Simulation summary

Crystal & System & Functional & Remark & Nonlocal vdW term of the adsorption energy [eV] \\
\hline
aniline adsorbed on fluorinated rutile GeO2(110), with 5.6 terminal F and 5.6 bridging F per nm² & undissociated, 0.93 molecules/nm² & r2SCAN+rVV10 & the gap nearly closes, so it's sensitive to the cell and method & -0.40 \\
AlMe2Cl adsorbed on fluorinated rutile SnO2(110), with 4.7 terminal F and 4.7 bridging F per nm² & coverage 0.78 per nm², reacted: its Al on 2 F, rearranged, and in the adsorbate 1 Al-C bond opened and 1 C-C bond formed & r2SCAN+rVV10 & electrons probably enter the slab's conduction band, so it's sensitive to the cell and method & -0.29 \\